Calculated properties

La₂Y₄SnSiC₂ (I4/mmm, tetragonal); DFT-HSE06; volume: 24.4 Å³ per atom
NbVAu₂ (P4/mmm, tetragonal), -1.5% (110) biaxial strain; optPBE-vdW; calculated band gap: 0.00 eV
In3Al2P2Sb3 (R3m), +3% biaxial strain in the (0001) plane; DFT-PBEsol; lowest optical phonon at the zone centre (negative if imaginary): 29.71 cm⁻¹
ordered MgS₀.₅Se₀.₅ (P4̄m2, tetragonal), +1% (100) biaxial strain; DFT-PBEsol; energy relative to the unstrained cell: 1.230 meV/atom; mean in-plane stress, positive in tension: 0.834 GPa
SrPdTe (P-6m2); DFT-PBEsol (remark: doubtful); resistivity from phonons at 300 K (in the basal plane): 64.60 μΩ cm; resistivity from phonons at 300 K (along c): 89.13 μΩ cm; electron-phonon coupling constant λ: 0.148; electrons' mean free path at 300 K: 12.78 nm
B2 ScAg (Pm3̄m, cubic); DFT-PBEsol; density of states within about 0.4 eV of the Fermi level: 1.038 states/eV per atom; shear modulus (Hill average): 32.51 GPa; Young's modulus (Hill average): 87.23 GPa; elastic constant C11: 115.5 GPa; elastic constant C12: 80.01 GPa; elastic constant C44: 48.74 GPa
TiS (P6̄m2, hexagonal), +0.75% [11̄00]/[0001] shear strain; DFT-PBEsol; calculated band gap: 0.00 eV
Ga₂AlSbAs₂ (C222, orthorhombic); DFT-r2SCAN; density of states within about 0.4 eV of the Fermi level: 0.327 states/eV per atom; highest zone-centre vibration of the computed cell: 277.6 cm⁻¹
La₂Hf₂O₇ (C2/m, monoclinic); DFT-PBEsol (remark: doubtful); hole mass (harmonic mean over directions): 1.740 m_e
MnAu2Ga (Fm-3m); DFT-HSE06; bulk modulus: 110 GPa
InGeBi (Cm, monoclinic); SevenNet-0 (machine-learned potential) (remark: doubtful: it relaxed to a cell whose proportions differ from the given one's by over 8%; without LO-TO splitting); top optical phonon: 88 cm⁻¹
Zr₅VAu₂ (P4̄m2, tetragonal); BEEF-vdW (remark: not the ground state); net moment: 0.12 μB per atom